Computed values

| formula | system | theory | remark | N 1s binding-energy shift relative to gas-phase HfCp(NMe2)3 (N bonded to 2 C and Hf), averaged over 3 atoms of this kind [eV] | initial-state part of the N 1s shift relative to N bonded to 2 C and Hf in gaseous HfCp(NMe2)3, a mean over 3 such atoms [eV] | relaxation contribution to the N 1s BE shift relative to N bonded to 2 C and Hf in the free HfCp(NMe2)3 molecule, a mean over 3 such atoms [eV] |
|---|---|---|---|---|---|---|
| clean AlN(10-10) slab | N atom (bonded to 2 C and Hf) of adsorbed HfCp(NMe2)3 (with a ligand detached from its metal), θ = 0.59 nm⁻² | r2SCAN ΔSCF on r2SCAN+rVV10 geometries | not checked against measurements; partly dissociated, with a bond stretched by over 18%; at best metastable, as a reacted form is lower | 0.19 | 1.21 | -1.02 |